First-principles data

Crystal	Symmetry	Functional	Remark	Alloy formation enthalpy from the Pmm2 parent compounds KMg3CdP3 and RbMg3CdP3 [meV/atom]
Cd2 K1 Mg6 P6 Rb1	Fmm2	SCAN	doubtful: it includes the strain energy of another functional's geometry	0.445